DFT results

r2SCAN+rVV10 predicts that MoCl5 adsorbed on a full inhibitor layer of iodoethane (bound by EtI → C2H5* + I*; 1.7 per nm²), less one molecule per cell, on clean TiN(100) (1.78 nm² cell) (remark: its electronic state is in doubt; the inhibitors move aside, over an unknown barrier) has a shortest distance from the molecule's Cl to the surface's Ti of 2.40 Å, a height of the precursor's Mo above the undisturbed layer's top heavy atom of -0.5 Å and a net Bader charge of the adsorbed molecule of -1.37 e.